Simulation summary

At the ωB97X-D3(BJ) level, the saddle point for the gas-phase WOF₄ + PH₃ → WO(PH₂)F₃ + HF protonolysis reaction (on the singlet surface) shows a breaking W–F bond length of 2.21 Å, an order of the breaking tungsten-fluorine bond from Mayer analysis of 0.39, a breaking H–P bond length of 1.62 Å, an order of the breaking hydrogen-phosphorus bond from Mayer analysis of 0.59, a length of the developing tungsten–phosphorus bond of 2.54 Å and a Mayer bond order (MBO) of the W–P bond being formed of 0.79. At the ωB97X-D3(BJ) level, the gas-phase insertion WOF4 + SiF2 → WO(SiF3)F3 shows a W–F bond distance (reacting bond, first reactant) of 1.85 Å, a Mayer bond order (MBO) of the reactive W–F bond in the first reactant of 1.02 and a Hirshfeld charge q_W in reactant 1 of 1.01 e. At the ωB97X-D3(BJ) level, the gas-phase protolysis WF6 + CH3SH → W(CH3S)F5 + HF shows a W–F bond distance (reacting bond, first reactant) of 1.84 Å, a Mayer bond order (MBO) of the reactive W–F bond in the first reactant of 1.09, a Hirshfeld charge q_W in reactant 1 of 0.99 e, a length of the reacting H–S bond in the second reactant of 1.34 Å and a Mayer bond order of the second reactant's reacting hydrogen–sulfur bond of 0.98.